Calculated properties

| Formula | Case | Method | Remark | r_min(Gd–O), charge state q = +2 [Å] | Magnitude of the Gd displacement from its lattice site for defect charge +2 [Å] | r_min(Gd–O), charge state q = +1 [Å] | Magnitude of the Gd displacement from its lattice site for defect charge +1 [Å] |
|---|---|---|---|---|---|---|---|
| bixbyite Sc₂O₃ | Gd_{Sc} center, on the 24d site with 6 O neighbours at a mean 2.12 Å | r²SCAN | this charge state isn't settled | 2.13 | 0.04 | 2.16 | 0.04 |